Simulation summary

When the band of the bend of OH bonded to Si (mixed with the motion of the slab's own bonds; the 3rd highest in wavenumber of 3 such; one mode per cell) at the reacting site before the step O-H* + O-Hf(OH)3* → (O)2Hf(OH)2* + H2O (earlier: HfCl4 binds at O-H and loses Cl as HCl, then H2O replaces the grafted group's Cl with OH, releasing HCl (three times)) on amorphous SiO2 with 4.1 OH per nm² (1.5 nm² cell) is calculated with PBEsol (remark: such values missed their lab check in r2SCAN+rVV10; one small patch, and a learned potential made the glass), the vibrational frequency in the harmonic approximation is 831 cm-1.